trigonal ordered CdSe0.5Te0.5 (#156) was studied in HSE06@PBE, where its computed smallest valence-to-conduction band gap at the same k-point equals 0.790 eV.

monoclinic ordered GeS0.25Se0.5Te0.25 (#6) ((001) plane strained biaxially by +2%, remaining dimensions unchanged) was studied in r2SCAN+rVV10, where its computed smallest valence-to-conduction band gap at the same k-point equals 0.944 eV.

rhombohedral ordered In0.5Ga0.5Se (#160) was studied in PBE+D3(BJ), where its computed smallest valence-to-conduction band gap at the same k-point equals 0.327 eV.

Within HSE06, tetragonal ordered Hf0.5Ti0.5O2 (#115) (pressure: 6 GPa) is found to have a computed smallest valence-to-conduction band gap at the same k-point of 4.037 eV.

Within GW (G₀W₀@PBE), GeSi2 (P-3m1) is found to have a computed smallest valence-to-conduction band gap at the same k-point of 1.749 eV.

Within r²SCAN, monoclinic YGaN2 (#8) is found to have a computed smallest valence-to-conduction band gap at the same k-point of 1.821 eV.

monoclinic PbGeO2 (#12) (pressure: 3 GPa) was studied in HSE06@PBE, where its computed smallest valence-to-conduction band gap at the same k-point equals 2.308 eV.

rhombohedral ordered In1.5Al0.5O3 (#146) (biaxially strained by +0.8% in the (0001) plane) was studied in HSE06@PBE, where its computed smallest valence-to-conduction band gap at the same k-point equals 3.554 eV.